First-principles data

Calculations on monoclinic Ni₂Te₃O₈ (space group C2/c, #15) with r²SCAN+U yield a volume of 14.2 Å³ per atom.